Calculated properties

Formula; Space group; System; Method; Result
LaRhNiSnSb; P4/nmm; -; hybrid DFT (HSE06); theoretical band gap 0.00 eV
Pd2Ni2Zn3; R-3m; (100) surface, 10.0 Å film; hybrid DFT (HSE06); work function 4.25 eV
TaW3Se6Te2; P-6m2, #187; -; rVV10; density of states within about 0.4 eV of the Fermi level 0.238 states/eV per atom
TiV(001); P4/nmm, #129; 19.3 Å thick film; r²SCAN+D3(BJ); surface energy 2.02 J/m²